Calculated properties

Q: What does PBEsol give for neutral interstitial calcium in CaLa₂Pd₂ (P4/mbm) (30 atoms per supercell, pure elements as reference)?
A: The E_form is 2.51 eV.

Q: What does PBEsol give for the neutral fluorine vacancy in NaHF₂ (Pnnm) (32 atoms per supercell, pure elements as reference)?
A: The E_form is 6.45 eV.

Q: What does SevenNet-l3i5 (machine-learned potential) give for the neutral cesium vacancy in Cs₂NiCl₅ (I4mm) (32 atoms per supercell, pure elements as reference)?
A: The E_form is 4.85 eV.

Task: estimate the LDA result for a neutral Mg vacancy (next to 10 Mg and 2 Sn) in Mg14YSn (P-6m2) (32-atom cell, from the pure elements) (remark: doubtful: it includes the strain energy of another functional's geometry).
Answer: E_form 0.95 eV

Task: estimate the PBEsol result for a neutral Ge vacancy (site 1 of 3) in Y2CuNi3Ge4 (P-4m2) (30-atom cell, from the pure elements).
Answer: E_form 1.92 eV

Task: estimate the r2SCAN result for the neutral cadmium vacancy in Cd₄Hg₂S₅Te (C222) (24 atoms per supercell, pure elements as reference).
Answer: E_form 3.71 eV

Q: What does PBEsol give for neutral interstitial fluorine in ZnNbF₆ (P312) (24 atoms per supercell, pure elements as reference)?
A: The E_form is -3.50 eV.

Q: What does PBEsol give for the neutral nitrogen vacancy (next to 5 Nb and 1 Ti) in Ti₃Nb₃C₂N₄ (Pm) (24 atoms per supercell, pure elements as reference)?
A: The E_form is 2.13 eV.

Q: What does HSE06 give for a neutral Nb vacancy in NbCr4Ga (F-43m) (24-atom cell, from the pure elements) (remark: doubtful: it includes the strain energy of another functional's geometry)?
A: The E_form is 5.08 eV.

Task: estimate the PET-OMAD-S (machine-learned potential) result for the neutral scandium vacancy in ScAgGa (P6̄m2) (36 atoms per supercell, pure elements as reference).
Answer: E_form 2.48 eV

Q: What does HSE06 give for a neutral mercury antisite on the tellurium site in CdHg₂SeTe₂ (I4̄m2) (30 atoms per supercell, pure elements as reference) (remark: doubtful: it includes the strain energy of another functional's geometry)?
A: The E_form is 2.04 eV.

Q: What does HSE06 give for a neutral Se vacancy (site 2 of 2) in Cd2SSe (Pmm2) (24-atom cell, from the pure elements) (remark: doubtful: it includes the strain energy of another functional's geometry)?
A: The E_form is 3.00 eV.

Task: estimate the HSE06 result for a neutral Te vacancy in ZnAl2Se3Te (P1) (35-atom cell, from the pure elements).
Answer: E_form 2.86 eV

Q: What does r2SCAN give for the neutral chlorine vacancy in PdFeCl₄ (I4̄) (24 atoms per supercell, pure elements as reference) (remark: doubtful)?
A: The E_form is 2.14 eV.

Q: What does r²SCAN+rVV10 give for neutral interstitial bromine in Cs₂SrMnBr₆ (P3̄m1) (30 atoms per supercell, pure elements as reference) (remark: doubtful: it includes the strain energy of another functional's geometry)?
A: The E_form is -0.26 eV.

Q: What does r²SCAN+D3(BJ) give for a neutral aluminum antisite on the gallium site (site 1 of 2) in Ga₄Al₃As₇ (P1) (42 atoms per supercell, pure elements as reference) (remark: doubtful: it includes the strain energy of another functional's geometry)?
A: The E_form is -0.32 eV.

Task: estimate the LDA result for the neutral gold vacancy in Zr₄AuN₃ (P6₃/mmc) (48 atoms per supercell, pure elements as reference) (remark: doubtful: it includes the strain energy of another functional's geometry).
Answer: E_form 2.21 eV

Task: estimate the MS-PBEl result for a neutral silver antisite on the gallium site (site 2 of 3) in Mg₂AgGa₈ (P4/mmm) (33 atoms per supercell, pure elements as reference) (remark: doubtful: it includes the strain energy of another functional's geometry).
Answer: E_form -0.18 eV

Q: What does PBEsol give for the neutral calcium vacancy in CaCoGa₄ (Pmma) (24 atoms per supercell, pure elements as reference)?
A: The E_form is 2.81 eV.

Q: What does N12 give for a neutral As vacancy (4-fold site) in La2Ir4CuAs3 (P-4m2) (40-atom cell, from the pure elements) (remark: doubtful: it includes the strain energy of another functional's geometry)?
A: The E_form is 3.82 eV.

Task: estimate the r2SCAN result for a neutral Al-on-Ga antisite in CaPd4Ga2Al (R-3m) (32-atom cell, from the pure elements) (remark: doubtful: a reported test of magnetic order or of stability may not show what is said of it).
Answer: E_form -0.39 eV

Q: What does SevenNet-0 (machine-learned potential) give for the neutral nickel vacancy in TaNi₄P₂ (P4₂/mnm) (28 atoms per supercell, pure elements as reference)?
A: The E_form is 0.34 eV.

Task: estimate the MS0 result for the neutral sulfur vacancy (next to 1 Hg and 5 Mg) in Mg₃HgS₄ (Cmmm) (32 atoms per supercell, pure elements as reference) (remark: doubtful: it includes the strain energy of another functional's geometry).
Answer: E_form 1.31 eV

Task: estimate the PET-OMat-S+D3(BJ) (machine-learned potential) result for a neutral S-on-Se antisite in Sb4SSeTe4 (R3m) (40-atom cell, from the pure elements).
Answer: E_form -0.03 eV